Calculated properties

- B in Si(001) at +3% strain under H at Δμ = −0.11 eV: r2SCAN γ 0.394 J/m^2, chemical potential Δμ at clearing -1.08 eV, average surface stress τ_avg 0.143 N/m, absolute chemical potential offset from the nearest phase boundary 0.10 eV